DFT (r2SCAN) predicts that an O atom (bonded to 4 In; 2.77 Å from the defect) at an O vacancy holding one H (charge -1; as H on metal; the missing O was bonded to 2 In and 1 Ga; nearest metals In at 1.6 Å, In at 2.1 Å, Ga at 2.4 Å, Zn at 3.6 Å and In at 3.9 Å) in amorphous In-Ga-Zn oxide (In:Ga:Zn = 10:1:1) (remark: not checked against measurements; a learned potential made the glass; it may ionize in a larger cell; metals trap two of the electrons, and in HSE06 such forms are almost never as stable as charge +1; without the cell's charged background, about 0.2 eV higher per unit of positive charge; with the core hole its sign may differ) has an O 1s XPS binding energy shift (initial-state approximation) referenced to the mean of all O sites in the defect-free film of 0.42 eV and a ΔEB(O 1s, initial state) with respect to the same site in the defect-free cell of -0.07 eV.

DFT (r2SCAN) gives an O atom (bonded to 2 Ga and 1 Zn; 3.72 Å from the defect) at interstitial H (charge -1; as a hydroxyl; nearest metals Ga at 2.4 Å, Zn at 2.6 Å, Zn at 2.7 Å, Zn at 3.1 Å and Ga at 3.2 Å) in amorphous Ga-Zn-O with Ga:Zn = 2:1 (remark: not checked against measurements; a learned potential made the glass; metals trap two of the electrons; without the cell's charged background, about 0.2 eV higher per unit of positive charge; with the core hole its sign may differ) an O 1s XPS binding energy shift (initial-state approximation) referenced to the mean of all O sites in the defect-free film of 0.03 eV and a ΔEB(O 1s, initial state) with respect to the same site in the defect-free cell of -0.24 eV.

DFT (r2SCAN) gives an O atom (bonded to 2 In and 1 Zn; 2.90 Å from the defect) at an O vacancy with one H 2.5 Å away (charge -1; as H on metal; the missing O was bonded to 2 In and 2 Zn; the metals nearest to the vacant site are In at 1.7 Å, Zn at 1.8 Å, In at 2.1 Å, Zn at 2.3 Å and Ga at 3.4 Å) in amorphous InGaZnO4 of low density (5.24 g/cm³) (remark: not checked against measurements; a learned potential made the glass; it may ionize in a larger cell; metals trap two of the electrons, and in HSE06 such forms are almost never as stable as charge +1; without the cell's charged background, about 0.2 eV higher per unit of positive charge; with the core hole its sign may differ) an O 1s XPS binding energy shift (initial-state approximation) referenced to the mean of all O sites in the defect-free film of -0.21 eV and a ΔEB(O 1s, initial state) with respect to the same site in the defect-free cell of -0.03 eV.

DFT (r2SCAN) predicts that an O atom (bonded to 1 In and 3 Zn; 3.49 Å from the defect) at an O vacancy holding one H (charge +1; as H on metal; the missing O was bonded to 3 In and 1 Zn; nearest metals Zn at 2.0 Å, In at 2.3 Å, In at 2.4 Å, In at 2.8 Å and In at 2.8 Å) in a-In–Ga–Zn–O with cation ratio In:Ga:Zn = 5:1:6 (remark: not checked against measurements; a learned potential made the glass; without the cell's charged background, about 0.2 eV higher per unit of positive charge; with the core hole its sign may differ) has an O 1s XPS binding energy shift (initial-state approximation) referenced to the mean of all O sites in the defect-free film of -0.14 eV and a ΔEB(O 1s, initial state) with respect to the same site in the defect-free cell of -0.06 eV.

DFT (r2SCAN) gives an O atom (bonded to 2 In and 2 Zn; to 2 In and 1 Zn without the defect; 3.39 Å from the defect) at an O vacancy with one H 3.3 Å away (charge -1; as H on metal; the missing O was bonded to 3 In and 1 Zn; the metals nearest to the vacant site are In at 1.8 Å, In at 1.9 Å, In at 2.0 Å, In at 3.4 Å and In at 3.5 Å) in amorphous In-Zn oxide (In:Zn = 2:1) (remark: not checked against measurements; a learned potential made the glass; metals trap two of the electrons, and in HSE06 such forms are almost never as stable as charge +1; without the cell's charged background, about 0.2 eV higher per unit of positive charge; with the core hole its sign may differ) an O 1s XPS binding energy shift (initial-state approximation) referenced to the mean of all O sites in the defect-free film of -0.05 eV and a ΔEB(O 1s, initial state) with respect to the same site in the defect-free cell of -0.21 eV.

DFT (r2SCAN) gives an O atom (bonded to 2 In and 1 Ga; 2.81 Å from the defect) at an O vacancy (charge 0; the missing O was bonded to 2 In and 2 Ga; nearest metals In at 1.8 Å, Ga at 2.1 Å, Ga at 2.1 Å, In at 2.6 Å and Ga at 3.3 Å) in amorphous In-Ga-O with In:Ga = 1:2 (remark: not checked against measurements; a learned potential made the glass; with the core hole its sign may differ) an O 1s XPS binding energy shift (initial-state approximation) referenced to the mean of all O sites in the defect-free film of 0.28 eV and a ΔEB(O 1s, initial state) with respect to the same site in the defect-free cell of 0.42 eV.

DFT (r2SCAN) gives interstitial H (charge -1; with two electrons trapped on metals) in a-In–Ga–Zn–O with cation ratio In:Ga:Zn = 1:1:4 (remark: not checked against measurements; a learned potential made the glass; without the cell's charged background, about 0.2 eV higher per unit of positive charge; with the core hole its sign may differ; most sites may ionize in a larger cell; some sites aren't minima in HSE06; some sites include a lasting rearrangement of the glass; most sites are probably less stable than at charge +1) an average over 26 defect sites of the mean initial-state O 1s core-level binding-energy shift of non-hydroxyl O atoms within 4 Å of the defect, relative to the same atoms without the defect of -0.07 eV, an initial-state O 1s core-level shift (CLS) in binding energy, averaged over non-OH O within a 4 Å radius of the defect versus the same atoms in the pristine host, lowest among 26 defect sites of -0.36 eV and an initial-state O 1s core-level shift (CLS) in binding energy, averaged over non-OH O within a 4 Å radius of the defect versus the same atoms in the pristine host, highest among 26 defect sites of 0.12 eV.

DFT (r2SCAN) gives an O atom (bonded to 4 In; 3.92 Å from the defect) at an O vacancy holding one H (charge +1; as H on metal; the missing O was bonded to 3 In; nearest metals In at 2.1 Å, In at 2.2 Å, In at 2.9 Å, In at 3.7 Å and In at 3.7 Å) in a-In–Ga–Zn–O with cation ratio In:Ga:Zn = 4:1:1 (remark: not checked against measurements; a learned potential made the glass; without the cell's charged background, about 0.2 eV higher per unit of positive charge; with the core hole its sign may differ) an O 1s XPS binding energy shift (initial-state approximation) referenced to the mean of all O sites in the defect-free film of -0.27 eV and a ΔEB(O 1s, initial state) with respect to the same site in the defect-free cell of 0.52 eV.

DFT (r2SCAN) predicts that an O atom (bonded to 2 Ga and 2 Zn; to 2 Ga and 1 Zn without the defect; 3.94 Å from the defect) at an O vacancy (charge +2; the missing O was bonded to 2 Ga and 1 Zn; nearest metals Zn at 2.0 Å, Ga at 2.2 Å, Ga at 2.9 Å, Zn at 3.3 Å and Ga at 3.5 Å) in amorphous Ga-Zn oxide (Ga:Zn = 1:1) (remark: not checked against measurements; a learned potential made the glass; without the cell's charged background, about 0.2 eV higher per unit of positive charge; with the core hole its sign may differ) has an O 1s XPS binding energy shift (initial-state approximation) referenced to the mean of all O sites in the defect-free film of 0.10 eV and a ΔEB(O 1s, initial state) with respect to the same site in the defect-free cell of 0.10 eV.

DFT (r2SCAN) gives an O atom (bonded to 1 In, 1 Ga and 1 Zn; 3.11 Å from the defect) at an O vacancy holding one H (charge +1; as H on metal; the missing O was bonded to 1 In, 1 Ga and 2 Zn; nearest metals Zn at 1.9 Å, Zn at 1.9 Å, In at 2.2 Å, Ga at 2.5 Å and Ga at 3.6 Å) in a-In–Ga–Zn–O with cation ratio In:Ga:Zn = 1:4:1 (remark: not checked against measurements; a learned potential made the glass; without the cell's charged background, about 0.2 eV higher per unit of positive charge; with the core hole its sign may differ) an O 1s XPS binding energy shift (initial-state approximation) referenced to the mean of all O sites in the defect-free film of -0.15 eV and a ΔEB(O 1s, initial state) with respect to the same site in the defect-free cell of 0.19 eV.

DFT (r2SCAN) predicts that an O atom (bonded to 1 Ga and 3 Zn; 3.60 Å from the defect) at an O vacancy (charge 0; the missing O was bonded to 2 Ga and 1 Zn; nearest metals Zn at 1.5 Å, Ga at 1.9 Å, Ga at 2.4 Å, Zn at 3.2 Å and Zn at 3.4 Å) in amorphous Ga-Zn-O with Ga:Zn = 1:2 (remark: not checked against measurements; a learned potential made the glass; with the core hole its sign may differ) has an O 1s XPS binding energy shift (initial-state approximation) referenced to the mean of all O sites in the defect-free film of -0.48 eV and a ΔEB(O 1s, initial state) with respect to the same site in the defect-free cell of -0.38 eV.

DFT (r2SCAN) predicts that an O atom (bonded to 3 Ga; 2.73 Å from the defect) at an O vacancy holding two H (charge 0; as two H on metals; the missing O was bonded to 3 Ga; nearest metals Ga at 2.0 Å, Ga at 2.1 Å, Ga at 2.5 Å, Ga at 3.4 Å and In at 3.5 Å) in amorphous In-Ga-O with In:Ga = 1:5 (remark: not checked against measurements; a learned potential made the glass; with the core hole its sign may differ) has an O 1s XPS binding energy shift (initial-state approximation) referenced to the mean of all O sites in the defect-free film of -0.59 eV and a ΔEB(O 1s, initial state) with respect to the same site in the defect-free cell of -0.04 eV.

DFT (r2SCAN) gives an O atom (bonded to 2 In and 2 Ga; to 1 In and 2 Ga without the defect; 3.43 Å from the defect) at an O vacancy (charge +2; the missing O was bonded to 3 Ga and 1 Zn; nearest metals Ga at 2.1 Å, Ga at 2.3 Å, Ga at 2.3 Å, Zn at 2.4 Å and Ga at 3.0 Å) in a-In–Ga–Zn–O with cation ratio In:Ga:Zn = 1:3:2 (remark: not checked against measurements; a learned potential made the glass; without the cell's charged background, about 0.2 eV higher per unit of positive charge; with the core hole its sign may differ) an O 1s XPS binding energy shift (initial-state approximation) referenced to the mean of all O sites in the defect-free film of 0.47 eV and a ΔEB(O 1s, initial state) with respect to the same site in the defect-free cell of 0.48 eV.

DFT (r2SCAN) predicts that an O atom (bonded to 2 Ga; 3.46 Å from the defect) at interstitial H (charge -1; as a hydroxyl; nearest metals Ga at 2.3 Å, Zn at 2.5 Å, In at 2.6 Å, Ga at 3.1 Å and In at 3.1 Å) in a-In–Ga–Zn–O with cation ratio In:Ga:Zn = 2:3:1 (remark: not checked against measurements; a learned potential made the glass; metals trap two of the electrons, and in HSE06 such forms are almost never as stable as charge +1; includes a lasting rearrangement of the glass; without the cell's charged background, about 0.2 eV higher per unit of positive charge; with the core hole its sign may differ) has an O 1s XPS binding energy shift (initial-state approximation) referenced to the mean of all O sites in the defect-free film of -0.62 eV and a ΔEB(O 1s, initial state) with respect to the same site in the defect-free cell of -0.26 eV.

DFT (r2SCAN) predicts that an O atom (bonded to 2 In and 1 Zn; to 3 In and 1 Zn without the defect; 3.03 Å from the defect) at an O vacancy with one H 2.2 Å away (charge -1; as H on metal; the missing O was bonded to 2 In and 1 Zn; the metals nearest to the vacant site are In at 1.6 Å, In at 1.8 Å, Zn at 2.3 Å, In at 3.2 Å and In at 3.3 Å) in amorphous In-Zn oxide (In:Zn = 1:1) (remark: not checked against measurements; a learned potential made the glass; the structure isn't a minimum in HSE06; it may ionize in a larger cell; metals trap two of the electrons, and in HSE06 such forms are almost never as stable as charge +1; without the cell's charged background, about 0.2 eV higher per unit of positive charge; with the core hole its sign may differ) has an O 1s XPS binding energy shift (initial-state approximation) referenced to the mean of all O sites in the defect-free film of -0.31 eV and a ΔEB(O 1s, initial state) with respect to the same site in the defect-free cell of -0.29 eV.

DFT (r2SCAN) gives an O atom (bonded to 1 In and 3 Zn; 2.85 Å from the defect) at an O vacancy holding one H (charge -1; as H on metal; the missing O was bonded to 1 In and 3 Zn; nearest metals Zn at 1.9 Å, Zn at 2.1 Å, Zn at 2.1 Å, In at 2.2 Å and Zn at 3.1 Å) in amorphous In-Zn-O with In:Zn = 1:3 (remark: not checked against measurements; a learned potential made the glass; it may ionize in a larger cell; metals trap two of the electrons, and in HSE06 such forms are almost never as stable as charge +1; without the cell's charged background, about 0.2 eV higher per unit of positive charge; with the core hole its sign may differ) an O 1s XPS binding energy shift (initial-state approximation) referenced to the mean of all O sites in the defect-free film of -0.14 eV and a ΔEB(O 1s, initial state) with respect to the same site in the defect-free cell of -0.18 eV.

DFT (r2SCAN) gives an O atom (bonded to 2 Ga and 1 Zn; 3.57 Å from the defect) at interstitial H (charge -1; as H on metal; nearest metals Zn at 1.6 Å, Zn at 1.8 Å, Zn at 2.6 Å, Ga at 2.9 Å and Ga at 3.4 Å) in a-In–Ga–Zn–O with cation ratio In:Ga:Zn = 1:3:6 (remark: not checked against measurements; a learned potential made the glass; usually not the lowest form at this charge; includes a lasting rearrangement of the glass; without the cell's charged background, about 0.2 eV higher per unit of positive charge; with the core hole its sign may differ) an O 1s XPS binding energy shift (initial-state approximation) referenced to the mean of all O sites in the defect-free film of -0.02 eV and a ΔEB(O 1s, initial state) with respect to the same site in the defect-free cell of 0.09 eV.

DFT (r2SCAN) gives an O atom (bonded to 3 Ga; 3.76 Å from the defect) at interstitial H (charge +1; as a hydroxyl; nearest metals Ga at 2.3 Å, Ga at 2.4 Å, Ga at 2.6 Å, Zn at 2.6 Å and Ga at 3.1 Å) in amorphous Ga-Zn oxide (Ga:Zn = 5:1) (remark: not checked against measurements; a learned potential made the glass; without the cell's charged background, about 0.2 eV higher per unit of positive charge; with the core hole its sign may differ) an O 1s XPS binding energy shift (initial-state approximation) referenced to the mean of all O sites in the defect-free film of 0.72 eV and a ΔEB(O 1s, initial state) with respect to the same site in the defect-free cell of 0.13 eV.

DFT (r2SCAN) predicts that an O atom (bonded to 4 In; 3.08 Å from the defect) at an O vacancy (charge 0; the missing O was bonded to 3 In and 1 Ga; nearest metals In at 1.9 Å, In at 2.1 Å, In at 2.4 Å, Ga at 2.4 Å and Ga at 3.7 Å) in amorphous In-Ga-Zn oxide (In:Ga:Zn = 3:2:1) (remark: not checked against measurements; a learned potential made the glass; it may ionize in a larger cell; with the core hole its sign may differ) has an O 1s XPS binding energy shift (initial-state approximation) referenced to the mean of all O sites in the defect-free film of -0.15 eV and a ΔEB(O 1s, initial state) with respect to the same site in the defect-free cell of -0.09 eV.

DFT (r2SCAN) predicts that an O atom (bonded to 2 In and 1 Ga; to 2 In, 1 Ga and 1 Zn without the defect; 3.03 Å from the defect) at interstitial H (charge -1; as H on metal; nearest metals Zn at 1.6 Å, Zn at 1.7 Å, Ga at 2.5 Å, Zn at 2.5 Å and Ga at 3.0 Å) in a-In–Ga–Zn–O with cation ratio In:Ga:Zn = 2:1:3 (remark: not checked against measurements; a learned potential made the glass; usually not the lowest form at this charge; without the cell's charged background, about 0.2 eV higher per unit of positive charge; with the core hole its sign may differ) has an O 1s XPS binding energy shift (initial-state approximation) referenced to the mean of all O sites in the defect-free film of -0.06 eV and a ΔEB(O 1s, initial state) with respect to the same site in the defect-free cell of 0.01 eV.

DFT (r2SCAN) predicts that an O atom (bonded to 2 In and 1 Ga; 2.72 Å from the defect) at an O vacancy holding two H (charge +2; as one H on metal and a hydroxyl; the missing O was bonded to 2 In and 2 Ga; nearest metals Ga at 1.8 Å, Ga at 1.9 Å, In at 2.7 Å, In at 3.2 Å and Ga at 3.5 Å) in amorphous In-Ga oxide (In:Ga = 2:1) (remark: not checked against measurements; a learned potential made the glass; includes a lasting rearrangement of the glass; without the cell's charged background, about 0.2 eV higher per unit of positive charge; with the core hole its sign may differ) has an O 1s XPS binding energy shift (initial-state approximation) referenced to the mean of all O sites in the defect-free film of 0.24 eV and a ΔEB(O 1s, initial state) with respect to the same site in the defect-free cell of 0.23 eV.

DFT (r2SCAN) gives an O atom (bonded to 1 In, 1 Ga and 1 Zn; 3.87 Å from the defect) at an O vacancy with one H 2.4 Å away (charge -1; as H on metal; the missing O was bonded to 3 Ga; the metals nearest to the vacant site are Ga at 1.4 Å, Zn at 2.0 Å, Ga at 2.3 Å, Zn at 3.0 Å and Ga at 3.2 Å) in a-In–Ga–Zn–O with cation ratio In:Ga:Zn = 1:2:1 (remark: not checked against measurements; a learned potential made the glass; metals trap two of the electrons, and in HSE06 such forms are almost never as stable as charge +1; without the cell's charged background, about 0.2 eV higher per unit of positive charge; with the core hole its sign may differ) an O 1s XPS binding energy shift (initial-state approximation) referenced to the mean of all O sites in the defect-free film of -0.71 eV and a ΔEB(O 1s, initial state) with respect to the same site in the defect-free cell of -0.01 eV.

DFT (r2SCAN) predicts that an O atom (bonded to 4 In; 2.48 Å from the defect) at an O vacancy (charge +2; the missing O was bonded to 3 In; nearest metals In at 1.9 Å, In at 2.0 Å, In at 2.2 Å, In at 3.7 Å and In at 3.9 Å) in amorphous In-Zn-O with In:Zn = 5:1 (remark: not checked against measurements; a learned potential made the glass; without the cell's charged background, about 0.2 eV higher per unit of positive charge; with the core hole its sign may differ) has an O 1s XPS binding energy shift (initial-state approximation) referenced to the mean of all O sites in the defect-free film of 0.45 eV and a ΔEB(O 1s, initial state) with respect to the same site in the defect-free cell of 0.45 eV.

DFT (r2SCAN) gives an O atom (bonded to 4 Zn; 3.09 Å from the defect) at an O vacancy with one H 2.2 Å away (charge -1; as H on metal; the missing O was bonded to 4 Zn; the metals nearest to the vacant site are Zn at 1.6 Å, Zn at 1.6 Å, Zn at 1.9 Å, Zn at 2.3 Å and Zn at 3.4 Å) in amorphous In-Zn-O with In:Zn = 1:5 (remark: not checked against measurements; a learned potential made the glass; it may ionize in a larger cell; metals trap two of the electrons, and in HSE06 such forms are almost never as stable as charge +1; without the cell's charged background, about 0.2 eV higher per unit of positive charge; with the core hole its sign may differ) an O 1s XPS binding energy shift (initial-state approximation) referenced to the mean of all O sites in the defect-free film of -0.52 eV and a ΔEB(O 1s, initial state) with respect to the same site in the defect-free cell of -0.10 eV.